Calculated properties

- Cr4Mg2CAs (P-3m1): GGA-PBEsol D(E) averaged from about 0.2 eV below to about 0.2 eV above E_F 0.989 states/eV per atom, spin polarisation of the electronic states near the Fermi level 5.18 %, Voigt–Reuss–Hill shear modulus 83.93 GPa, E_VRH 208.1 GPa, C11 252.0 GPa, C12 74.60 GPa
- MnPtCu2 (P4/mmm): r²SCAN D(E) averaged from about 0.2 eV below to about 0.2 eV above E_F 0.211 states/eV per atom, average v_F 7.902 10⁵ m/s, spin polarisation of the electronic states near the Fermi level -10.80 %, Voigt–Reuss–Hill shear modulus 72.78 GPa, E_VRH 191.2 GPa, C11 236.9 GPa
- FePt2Ni (P4/mmm): DFT-LDA D(E) averaged from about 0.2 eV below to about 0.2 eV above E_F 1.085 states/eV per atom, average v_F 2.833 10⁵ m/s, spin polarisation of the electronic states near the Fermi level -54.71 %, largest atomic spin magnetic moment 2.936 Bohr magnetons
- LaLi2Au3 (P4/mmm): GGA-PBEsol D(E) averaged from about 0.2 eV below to about 0.2 eV above E_F 0.522 states/eV per atom
- NbFeIrNi (Pmmm): GGA-PBEsol D(E) averaged from about 0.2 eV below to about 0.2 eV above E_F 0.597 states/eV per atom, average v_F 3.584 10⁵ m/s, spin polarisation of the electronic states near the Fermi level -46.52 %, largest atomic spin magnetic moment 1.727 Bohr magnetons, MAE (positive for easy axis) 0.059 meV atom⁻¹, magnetocrystalline anisotropy energy density (positive for an easy axis) 0.727 MJ/m³
- La4ZnAg2In (R-3m): optB88-vdW D(E) averaged from about 0.2 eV below to about 0.2 eV above E_F 1.117 states/eV per atom
- Zn2In2GaGe (P1), +0.8% biaxial strain in the (001) plane: GGA-PBEsol D(E) averaged from about 0.2 eV below to about 0.2 eV above E_F 0.330 states/eV per atom, ΔE vs. the undeformed cell 0.852 meV atom⁻¹, average of the two in-plane principal stresses (tension taken as positive) 0.868 GPa
- La3Cu2Sn4 (C2/m), using the La3Au2Sn4 cell parameters: optB88-vdW D(E) averaged from about 0.2 eV below to about 0.2 eV above E_F 0.458 states/eV per atom
- Ge2SnSe2Te2 (C2/m): r2SCAN+rVV10 (remark: doubtful: it relaxed to a cell whose proportions differ from the given one's by over 8%) D(E) averaged from about 0.2 eV below to about 0.2 eV above E_F 0.240 states/eV per atom
- In2GaSbN4 (Amm2): r2SCAN-L D(E) averaged from about 0.2 eV below to about 0.2 eV above E_F 0.143 states/eV per atom
- ZrNiGe4 (P4/mmm): OFR2 D(E) averaged from about 0.2 eV below to about 0.2 eV above E_F 0.438 states/eV per atom
- TiW2NiSi4 (Pm), +2.4% strain applied along the [010] axis: HSE D(E) averaged from about 0.2 eV below to about 0.2 eV above E_F 0.495 states/eV per atom
- HgAsSb (P4/nmm): MN12-SX D(E) averaged from about 0.2 eV below to about 0.2 eV above E_F 0.288 states/eV per atom
- V4Os3Co (P4/mmm): optPBE-vdW D(E) averaged from about 0.2 eV below to about 0.2 eV above E_F 1.197 states/eV per atom, spin polarisation of the electronic states near the Fermi level -5.05 %, largest atomic spin magnetic moment 0.928 Bohr magnetons
- Cs2TaBr4I2 (I4/mmm): GGA-PBEsol (remark: doubtful: a missing or small moment may come from starting with too little spin, or none) D(E) averaged from about 0.2 eV below to about 0.2 eV above E_F 0.974 states/eV per atom
- NbRu3 (I4/mmm), using the NbAl3 cell parameters: WC D(E) averaged from about 0.2 eV below to about 0.2 eV above E_F 1.267 states/eV per atom, average v_F 3.761 10⁵ m/s